Simulation summary

BaHfP2O8 (C2/m) by HSE06 => calculated E_gap 6.74 eV